Calculated properties

compound; system; method; remark; result
V_O near the a-La₂O₃/a-SiO₂ interface; within a-La₂O₃, 6.1 Å beyond interface 1, first shell of 4 La; TASK; "one site in one model; a nearby site is lower; a lower state of another sort isn't counted; includes a wider rearrangement of the stack; not converged with the cell's size; a lower structure may be missing; the same calculation in HSE06 missed its lab check"; transition level above valence band of amorphous La2O3 (+2/+1) 2.93 eV
an O vacancy near the interface of amorphous La2O3 on amorphous HfO2; 0.5 Å into the amorphous HfO2 from interface 1; HSE06; "one site in one model; this method missed its lab check"; transition level above valence band of amorphous La2O3 (+1/0) 3.62 eV